compound; space group; system; functional; result
TiTc2Sb; Fm-3m; spin-orbit: if heavy; Ziman's formula (on r2SCAN's electron-phonon coupling, with PBEsol's spin-orbit correction); d ln ρe-ph/dT at T = 300 K (r2SCAN, SOC-corrected where applicable) 0.376 % per K
Fe6SiB2; Immm; -; r2SCAN, from the optical spectrum; plasma frequency ωp of the free electrons 3.40 eV
SmNiB4(211) surface; I4/mmm; without spin polarization; DFT-r2SCAN; γ_surf 2.30 J m⁻²
B1 MgS; -; -; r2SCAN+rVV10; "G 59 GPa; tensile modulus 143 GPa"
SrLa2B15H2; I4/mmm; -; DFT-r2SCAN; "reflectance difference between polarizations at 633 nm 2 points; imaginary part of the interband dielectric function averaged over 800–2500 nm 13.6; average C_abs/V of a small sphere in water (λ = 700–1350 nm) 24.8 μm² per μm³; average C_abs/V of a small sphere in water (λ = 400–700 nm) 7.8 μm² per μm³"
Fe3TaSb2O12; Cmmm; -; r2SCAN+U; heat of formation -1.98 eV atom⁻¹
CH2BN; Pmm2; -; r2SCAN+rVV10; "G 57 GPa; tensile modulus 140 GPa"
PbSnGe2Te4; Cm; -; DFT-HSE06; heat of formation -0.20 eV atom⁻¹
Cu3Zn; Pm-3m; -; DFT-r2SCAN; "ratio of the second-largest to the largest principal plasma energy 1; solar absorptance of a flat surface 17 %; daylight transmittance at a film thickness of 10 nm 48 %; Q_LSP (−ε′/ε″) at 633 nm 3.43; R at 633 nm 87 %; reflectance difference between polarizations at 633 nm 0 points"
Re3ON; P63mc; -; DFT-r2SCAN; total magnetic moment per atom 0.00 Bohr magnetons per atom
Gd3O3N; R3m; temperature: 300; DFT-r2SCAN; "τ_4ph⁻¹/τ_tot⁻¹ for heat-carrying modes (r2SCAN-BTE, T = 300 K) 11.5 %; cutoff MFP giving half of the total lattice thermal conductivity at 300 K by the BTE with the r2SCAN meta-GGA 18.1 nm"
TaNiGa(110) surface; F-43m; without spin polarization; DFT-r2SCAN; γ_surf 2.79 J m⁻²
TlScSe2; R-3m; temperature: 300; DFT-r2SCAN; "largest principal value of the r2SCAN BTE lattice thermal conductivity tensor at 300 K 1.57 W/(m K); direction-averaged phonon thermal conductivity of the isotopically pure crystal at 300 K from the Boltzmann transport equation with r2SCAN 1.34 W/(m K); τ_4ph⁻¹/τ_tot⁻¹ for heat-carrying modes (r2SCAN-BTE, T = 300 K) 25.0 %; cutoff MFP giving half of the total lattice thermal conductivity at 300 K by the BTE with the r2SCAN meta-GGA 3.3 nm; κph,a (300 K, r2SCAN BTE) 1.57 W/(m K); phonon thermal conductivity along b at 300 K from r²SCAN Boltzmann transport calculations 1.57 W/(m K)"
GaP3N6; Fdd2; -; DFT-r2SCAN; mean atomic volume 10.9 Å^3/atom
HfGe3O8; C2/m; -; DFT-HSE06; heat of formation -2.10 eV atom⁻¹
Be2PdO3; P42/mmc; -; DD-RSH-CAM with spin-orbit coupling; calculated bandgap 3.38 eV
CuZnVO4; R-3; -; r2SCAN+U; "G 17 GPa; tensile modulus 49 GPa"
monazite-type LaCrO4; -; -; r2SCAN+U; mean atomic volume 13.7 Å^3/atom
CuPd3O4; Cmmm; temperature: 300; DFT-HSE06; "four-phonon scattering fraction for heat-carrying phonons at 300 K (BTE, HSE06) 7.0 %; κ-weighted median phonon MFP (HSE06, BTE, 300 K) 202.9 nm; increase in lattice thermal conductivity on isotopic purification at 300 K (HSE06) 10.7 %"
LiTi6N8; Fm-3m; -; DFT-r2SCAN; "smallest principal plasma frequency ħω_p 4.76 eV; ratio of the second-largest to the largest principal plasma energy 1; solar absorptance of a flat surface 54 %; daylight transmittance at a film thickness of 10 nm 26 %; Q_LSP (−ε′/ε″) at 633 nm 0.00; R at 633 nm 37 %"
CdZnAs4; Pc; -; r2SCAN+rVV10; "ρ 5.30 g/cm³; decomposition energy ΔEd (compound minus competing phases) 27 meV per atom; cohesive energy of the solid 2.68 eV atom⁻¹"
skippenite (Bi2TeSe2); R-3m; -; DFT-r2SCAN; total magnetic moment per atom 0.00 Bohr magnetons per atom
Pd6PH3; P4mm; -; DFT-r2SCAN; total magnetic moment per atom 0.00 Bohr magnetons per atom
PrAs; Fm-3m; -; r2SCAN+rVV10; "G 50 GPa; tensile modulus 123 GPa"